First-principles data

| compound | symmetry | system | functional | result |
|---|---|---|---|---|
| NbVMo2Pt8 | Fmmm | - | DFT-LDA | average DOS within approximately ±0.4 eV of the Fermi level 0.641 states/eV per atom |
| Ta2Nb2CN3 | P-3m1 | - | AM05 | average DOS within approximately ±0.4 eV of the Fermi level 0.381 states/eV per atom |
| Hf2Zr5NbN8 (hafnium zirconium niobium nitride) | P2/m | V_N^0 defect (next to 2 Hf and 4 Zr), supercell of 32 atoms | BEEF-vdW | average DOS within approximately ±0.4 eV of the Fermi level 0.344 states/eV per atom |
| Ta3Nb3W2C4 (tantalum niobium tungsten carbide) | P3m1 | V_C^0 defect (next to 6 Ta), supercell of 48 atoms | GGA-PBEsol | average DOS within approximately ±0.4 eV of the Fermi level 0.436 states/eV per atom |
| Ca-Y-Au compound Ca2Y2Au3 | R-3m | - | rVV10 | average DOS within approximately ±0.4 eV of the Fermi level 0.739 states/eV per atom |
| Ba3MgO (barium magnesium oxide) | Pm-3m | - | r2SCAN+D3(BJ) | average DOS within approximately ±0.4 eV of the Fermi level 0.869 states/eV per atom |
| Pd3AuSn2Sb6 (palladium gold tin antimonide) | R-3 | - | MS0 | average DOS within approximately ±0.4 eV of the Fermi level 0.433 states/eV per atom |
| Sr3Ta2TiO9 | P-3m1 | - | PBEsol+U | average DOS within approximately ±0.4 eV of the Fermi level 0.224 states/eV per atom |
| Rh5GaS8 (rhodium gallium sulfide) | I-4m2 | - | GGA-PBEsol | average DOS within approximately ±0.4 eV of the Fermi level 0.605 states/eV per atom |
| Ca2IrNiO6 (calcium iridium nickel oxide) | C2/m | - | GGA-PBEsol | average DOS within approximately ±0.4 eV of the Fermi level 0.597 states/eV per atom; spin polarisation near the Fermi level -24.14 %; maximum spin magnetic moment on a single atom 0.621 μB |
| Ca2Ir3PdGe4 (calcium iridium palladium germanide) | P-4m2 | - | r2SCAN+SOC | average DOS within approximately ±0.4 eV of the Fermi level 0.496 states/eV per atom |
| Si5C | P2/m | Sb_Si defect (site 3 of 5), 1 in every 20 substituted | GGA-PBEsol | average DOS within approximately ±0.4 eV of the Fermi level 0.148 states/eV per atom |
| Zr5Pb3Se | P63/mcm | - | HSE06 hybrid DFT | average DOS within approximately ±0.4 eV of the Fermi level 0.362 states/eV per atom |
| Pd5SnGe (palladium tin germanide) | P4/mmm | Mg_Sn defect, 1 in every 4 substituted | HISS | average DOS within approximately ±0.4 eV of the Fermi level 0.161 states/eV per atom |
| LaPdAlGaGe | C2 | - | AM05 | average DOS within approximately ±0.4 eV of the Fermi level 0.282 states/eV per atom |
| ordered Cd0.8Hg0.2O | C2/m | Cl_O defect (next to 6 Cd), 1 in every 15 substituted | DFT-LDA | average DOS within approximately ±0.4 eV of the Fermi level 0.046 states/eV per atom |
| ordered Sn0.1Si0.4Ge0.5 | R3m | V_Ge^0 defect (site 2 of 5), supercell of 30 atoms | GFN1-xTB (tight binding) | average DOS within approximately ±0.4 eV of the Fermi level 0.302 states/eV per atom |
| Zr5Pb3Te (zirconium lead telluride) | P6_3/mcm | - | r2SCAN+SOC | average DOS within approximately ±0.4 eV of the Fermi level 0.472 states/eV per atom |
| La4CuZn | P4/mmm | neutral La-on-Zn antisite, 24-atom cell | r2SCAN meta-GGA | average DOS within approximately ±0.4 eV of the Fermi level 1.271 states/eV per atom |
| MgAu2Sn | P4/mmm | neutral B interstitial, 32-atom cell | r2SCAN+rVV10+SOC | average DOS within approximately ±0.4 eV of the Fermi level 0.308 states/eV per atom |
| A15 V3Sn | Pm-3n | - | SOGGA | average DOS within approximately ±0.4 eV of the Fermi level 1.386 states/eV per atom |
| ordered Sr0.75Ca0.25Al2 | P3m1 | Pb_Al defect (site 1 of 4), 1 in every 24 substituted | HSE06 hybrid DFT | average DOS within approximately ±0.4 eV of the Fermi level 0.414 states/eV per atom |
| Ca3Cu2O5 (calcium copper oxide) | Immm | O_i^0 defect, supercell of 50 atoms | r2SCAN-L | average DOS within approximately ±0.4 eV of the Fermi level 0.209 states/eV per atom |
| Pd-Cu-Al compound PdCuAl2 | Fm-3m | - | optB88-vdW | average DOS within approximately ±0.4 eV of the Fermi level 0.201 states/eV per atom |